First-principles data

ωB97M-V/SMD//B3LYP-D4 with no outer waters gives the neutral complex [CrO<sub>2</sub>F<sub>2</sub>] in water (tetrahedral, S = 0) a Wiberg index for the chromium–fluorine bond of 0.69 and a WBI(Cr–O<sub>oxo</sub>) of 1.92.